DFT results

compound & case & method & remark & result \\
\hline
bilayer of a-Hf$_{0.5}$Zr$_{0.5}$O$_{2}$ on top of a-SiO$_{2}$ & Si atom (bonded to 1 H at 1.43 Å and 3 O at 1.60 to 1.64 Å; bonded to the added H; 3.0 Å into the amorphous SiO2 from the interface) at interstitial H (charge -1; 2.5 Å into the amorphous SiO2 from the interface) in a stack & HSE06 ΔSCF & atoms' shifts narrowly missed their lab check; one small model of the interface; the frozen core made Si's shifts 12% too large in test molecules; not converged with the cell's size & core-level Si 2p binding-energy shift (relative to the mean line inside the amorphous SiO2 without the defect) -1.08 eV \\
surface-bound atomic fluorine on molybdenum (111) & the most weakly bound atom of an adsorbed layer of 5.8 F atoms/nm² (3 per cell), with the others left on the surface, most stable site & rev-vdW-DF2 & metastable, as a structure with another adatom moved lies lower & largest displacement of a host atom (in the cell, from all its F atoms together) 0.09 Å; strain energy of the host lattice (in the cell, from all its F atoms together) 0.25 eV \\